DFT results

| Compound | System | Method | Result |
|---|---|---|---|
| gaseous Cu(hfac) | name: (hexafluoroacetylacetonato)copper | ωB97M-V//ωB97X-D3(BJ) | Cu 3d contribution to the orbital from which the electron is removed in vertical ionisation 56 %; O 2p contribution to the orbital from which the electron is removed in vertical ionisation 34 %; C 2p contribution to the orbital from which the electron is removed in vertical ionisation 4 %; RMS radius of the orbital vacated by vertical ionization 1.6 Å |
| gaseous CuF(NH2) | name: amidofluorocopper | ωB97M-V//ωB97X-D3(BJ) | Cu 3d contribution to the orbital from which the electron is removed in vertical ionisation 65 %; Cu 4s contribution to the orbital from which the electron is removed in vertical ionisation 16 %; F 2p contribution to the orbital from which the electron is removed in vertical ionisation 13 %; RMS radius of the orbital vacated by vertical ionization 1.1 Å |